Calculated properties

## H interstitial in 1:3:6 (In:Ga:Zn) amorphous In-Ga-Zn oxide, realization no. 2 of the 154-atom cell
DD-PBE0 + transition-state theory with r2SCAN prefactors results
remark: a learned potential made the glass; the activation energy is too high, to judge by measurements
log10 D$_{eff}$ [cm²/s] (T = 100 °C, E$_F$ = CBM, trapping at q = -1): -19.1
log10 D$_{eff}$ [cm²/s] (T = 200 °C, E$_F$ = CBM, trapping at q = -1): -15.2
log10 D$_{eff}$ [cm²/s] (T = 300 °C, E$_F$ = CBM, trapping at q = -1): -12.7
log10 D$_{eff}$ [cm²/s] (T = 400 °C, E$_F$ = CBM, trapping at q = -1): -11.0

## removal of one fluorine atom from an isolated InF(OH) molecule to leave In(OH)
ωB97M-V//ωB97X-D3(BJ) results
remark: not checked against measurements
energy required to break the bond at T = 0 K: 2.84 eV

## amorphous In-Ga-Zn-O (In:Ga:Zn = 4:2:3), O atom (bonded to 2 In, 1 Ga and 1 Zn; 3.55 Å from the defect) at an O vacancy holding one H (charge -1; as H on metal; the missing O was bonded to 2 In and 2 Ga; nearest metals In at 1.5 Å, Zn at 1.7 Å, In at 2.3 Å, Ga at 2.8 Å and Ga at 3.7 Å)
LAK on r2SCAN geometries results
remark: such values missed their lab check; a learned potential made the glass; metals trap two of the electrons, and in HSE06 such forms are almost never as stable as charge +1
¹⁷O quadrupolar coupling constant C_Q: 2.09 MHz

## tungsten (110) (clean starting surface, added hydrogen coverage 3.5 nm⁻²), recoil ejection of H from the surface, PKA: outermost H with 3 H–W bonds to the surface, direction: outward normal, cell: 0.85 nm², temperature: 0 K
r2SCAN molecular dynamics results
remark: this method missed its lab check on differences between elements' cohesive energies
energy threshold for recoil-induced ejection (E$_{thr}$): 3.26 eV
E$_{th}$(recoil)/E$_{removal}$(frozen atoms): 1.01

## an O vacancy near the interface of amorphous Al2O3 on amorphous InGaZnO4, 5.1 Å into the amorphous Al2O3 from interface 2, total charge 0, reaction: the O vacancy + H2 → 2 H on its cations
HISS results
remark: one path at one site in one model; not checked against measurements
formation energy of the initial state from the neutral site and gas-phase H$_2$: 0.82 eV
energy of the transition state with respect to the neutral site plus free H$_2$: 1.52 eV
E$_{FS}$ relative to neutral site + H$_2$(g): -0.40 eV

## dehydrated amorphous SiO$_2$ surface exposing strained silicon atoms and bearing 1.4 free OH groups per square nanometer, C atom (bonded to H and 2 C; one of 3 alike) of intact adsorbed pyridine, adsorbed at an areal density of 0.69/nm²
r2SCAN on r2SCAN+rVV10 geometries results
remark: one small patch, and a learned potential made the glass; the surface is metastable, as it has a lower form; less sure, as electrons probably drifted into a level that the hole pulls down
Bader charge on C in the core-hole state, including the charge of the hole: -1.24 e
increase in the adsorbate's Bader electron population with the core hole (an overestimate of the charge transfer): 0.13

## F/Si(100)-(2×1) (1 ML, one F per dimer atom), Hf atom (in Cl3Hf; bonded to 3 Cl, and to 3 F of the surface) of reacted HfCl4 (split into Cl3FHf (with F from the slab, on F) and Cl (on Si)), adsorbed at an areal density of 0.85/nm²
PBEsol ΔSCF on r2SCAN+rVV10 geometries results
remark: not checked against measurements; other products may be lower; less sure for a transition metal in a compound
shift in Hf 4f7/2 core ionisation energy relative to hafnium attached to 4 Cl in HfCl$_4$ gas: -0.91 eV

## CH$_3$CHCH(ads) → CH$_2$CHCH(ads) + H(ads) on Si-terminated tetragonal WSi$_2$(112)
rev-vdW-DF2 results
remark: not checked against measurements
Δ$_r$E for separately adsorbed species: -0.39 eV